Simulation summary

one Au adatom at the triangular-microfaceted B step of the Ag(111) surface by transition-state theory on r2SCAN+rVV10 (remark: this method missed its lab check on barriers) => rate constant k(25 °C) per path for descent of the step by hopping 260000 s⁻¹, rate constant k(100 °C) per path for descent of the step by hopping 5.7e+06 s⁻¹, rate constant k(250 °C) per path for descent of the step by hopping 2e+08 s⁻¹, rate constant k(400 °C) per path for descent of the step by hopping 1.4e+09 s⁻¹
one Bi adatom at the triangular-microfaceted B step of the Rh(111) surface by transition-state theory on RPBE with PBEsol's prefactor (remark: the same calculation in r2SCAN+rVV10 missed its lab check on barriers) => rate constant k(25 °C) per path for descent of the step by hopping 140 s⁻¹, rate constant k(100 °C) per path for descent of the step by hopping 14000 s⁻¹, rate constant k(250 °C) per path for descent of the step by hopping 2.6e+06 s⁻¹, rate constant k(400 °C) per path for descent of the step by hopping 4.7e+07 s⁻¹
single Fe adatom at a square-microfacet (A-type) step on the Ir(111) surface by transition-state theory on r2SCAN+rVV10 (remark: this method missed its lab check on barriers) => rate constant k(25 °C) per path for descent of the step by hopping 50000 s⁻¹, rate constant k(100 °C) per path for descent of the step by hopping 1.8e+06 s⁻¹, rate constant k(250 °C) per path for descent of the step by hopping 1.1e+08 s⁻¹, rate constant k(400 °C) per path for descent of the step by hopping 1.1e+09 s⁻¹
single Bi adatom at a square-microfacet (A-type) step on the Re(0001) surface by transition-state theory on r2SCAN+rVV10 (remark: this method missed its lab check on barriers) => rate constant k(25 °C) per path for descent of the step by hopping 1.3e+07 s⁻¹, rate constant k(100 °C) per path for descent of the step by hopping 1.3e+08 s⁻¹, rate constant k(250 °C) per path for descent of the step by hopping 1.8e+09 s⁻¹, rate constant k(400 °C) per path for descent of the step by hopping 7.9e+09 s⁻¹
a single In adatom at a close-packed step of Mo(110) by transition-state theory on r2SCAN+rVV10 (remark: this method missed its lab check on barriers; the slab's magnetism may be an artefact) => rate constant k(25 °C) per path for descent of the step by hopping 80 s⁻¹, rate constant k(100 °C) per path for descent of the step by hopping 10000 s⁻¹, rate constant k(250 °C) per path for descent of the step by hopping 2.6e+06 s⁻¹, rate constant k(400 °C) per path for descent of the step by hopping 5.6e+07 s⁻¹
one Bi adatom at the triangular-microfaceted B step of the Pt(111) surface by transition-state theory on PBEsol (remark: the same calculation in r2SCAN+rVV10 missed its lab check on barriers) => rate constant k(25 °C) per path for descent of the step by hopping 170 s⁻¹, rate constant k(100 °C) per path for descent of the step by hopping 17000 s⁻¹, rate constant k(250 °C) per path for descent of the step by hopping 3.2e+06 s⁻¹, rate constant k(400 °C) per path for descent of the step by hopping 5.8e+07 s⁻¹
one Fe adatom at the triangular-microfaceted B step of the Ti(0001) surface by transition-state theory on PBEsol (remark: the same calculation in r2SCAN+rVV10 missed its lab check on barriers; the adatom is metastable, as it's lower once it enters or rearranges the surface; functionals disagree on its spin) => rate constant k(25 °C) per path for descent of the step by hopping 8.8e-10 s⁻¹, rate constant k(100 °C) per path for descent of the step by hopping 1.8e-05 s⁻¹, rate constant k(250 °C) per path for descent of the step by hopping 1.5 s⁻¹, rate constant k(400 °C) per path for descent of the step by hopping 800 s⁻¹
single Cu adatom at a close-packed step of Au(100) by transition-state theory on r2SCAN+rVV10 (remark: this method missed its lab check on barriers) => rate constant k(25 °C) per path for descent of the step by hopping 1.2e-05 s⁻¹, rate constant k(100 °C) per path for descent of the step by hopping 0.040 s⁻¹, rate constant k(250 °C) per path for descent of the step by hopping 420 s⁻¹, rate constant k(400 °C) per path for descent of the step by hopping 71000 s⁻¹
single Mg adatom at a square-microfacet (A-type) step on the Ru(0001) surface by transition-state theory on r2SCAN+rVV10 with PBEsol's prefactor (remark: this method missed its lab check on barriers; the program warned about an electronic state; the slab's magnetism may be an artefact) => rate constant k(25 °C) per path for descent of the step by hopping 2.8e+07 s⁻¹, rate constant k(100 °C) per path for descent of the step by hopping 2.7e+08 s⁻¹, rate constant k(250 °C) per path for descent of the step by hopping 3.5e+09 s⁻¹, rate constant k(400 °C) per path for descent of the step by hopping 1.4e+10 s⁻¹
single Hf adatom at a square-microfacet (A-type) step on the Pd(111) surface by transition-state theory on RPBE with PBEsol's prefactor (remark: the same calculation in r2SCAN+rVV10 missed its lab check on barriers; the adatom is metastable, as it's lower once it enters or rearranges the surface; the slab's magnetism may be an artefact) => rate constant k(25 °C) per path for descent of the step by hopping 2.1e-10 s⁻¹, rate constant k(100 °C) per path for descent of the step by hopping 5.5e-06 s⁻¹, rate constant k(250 °C) per path for descent of the step by hopping 0.59 s⁻¹, rate constant k(400 °C) per path for descent of the step by hopping 360 s⁻¹
a single Mg adatom at an A step (with a square microfacet) of Hf(0001) by transition-state theory on r2SCAN+rVV10 with PBEsol's prefactor (remark: this method missed its lab check on barriers; the slab's magnetism may be an artefact) => rate constant k(25 °C) per path for descent of the step by hopping 2.1 s⁻¹, rate constant k(100 °C) per path for descent of the step by hopping 500 s⁻¹, rate constant k(250 °C) per path for descent of the step by hopping 260000 s⁻¹, rate constant k(400 °C) per path for descent of the step by hopping 8.4e+06 s⁻¹